Comparing methods with experiment: density

rhombohedral Ca3SiO5: measured: 3.02 g/cm³ (hatrurite, X-ray density) | calculated: PBE 3.013 g/cm³; PBE0 3.08 g/cm³; r2SCAN+rVV10 3.12 g/cm³; PBEsol 3.127 g/cm³; r2SCAN 3.09 g/cm³
LaOBr (P4/nmm): measured: 6.11 g/cm³ (PbFCl type, X-ray density from lattice constants, X-ray diffraction) | calculated: HSEsol 6.25 g/cm³; r2SCAN+D3 6.11 g/cm³; HSE06 5.5 g/cm³; PBEsol 6.273 g/cm³; r2SCAN+D4 6.06 g/cm³; r2SCAN 5.95 g/cm³; PBE 5.26 g/cm³; vdW-DF3-opt2 6.17 g/cm³
CsCl-type CsI (Pm-3m): measured: 4.51 g/cm³ (298 K, unactivated); 4.525 g/cm³ (single crystal, 298 K) | calculated: PBEsol 4.71 g/cm³; HSE06 4.3 g/cm³; r2SCAN 4.393 g/cm³; PBE 4.238 g/cm³; r2SCAN+rVV10 4.62 g/cm³; r2SCANh 4.38 g/cm³
SmF3 (Pnma): measured: 6.64 g/cm³ (YF3 type, phase obtained by shock compression) | calculated: r2SCAN 6.71 g/cm³
Zn4P6N12Te (I-43m): measured: 4.32 g/cm³ (calculated from X-ray cell) | calculated: r2SCAN 4.32 g/cm³
ZrGeTe (P4/nmm): measured: 7.51 g/cm³ (tetragonal, directly measured, not X-ray); 7.66 g/cm³ (tetragonal, X-ray density) | calculated: r2SCAN+D4 6.98 g/cm³; optB86b-vdW 7.46 g/cm³; PBEsol 7.656 g/cm³; PBE+D3(BJ) 7.64 g/cm³; LDA 7.83 g/cm³; r2SCAN 6.76 g/cm³; rev-vdW-DF2 7.44 g/cm³; PBE 7.31 g/cm³
K2Zr2O5 (Pnna): measured: 4.08 g/cm³ (β, single crystal, X-ray density) | calculated: r2SCAN+rVV10 4.16 g/cm³; r2SCAN+U 4.1 g/cm³; r2SCAN 4.1 g/cm³
CaU2Si2O10(OH)2·5H2O (P21): measured: 3.9 g/cm³ (uranophane) | calculated: r2SCAN 3.87 g/cm³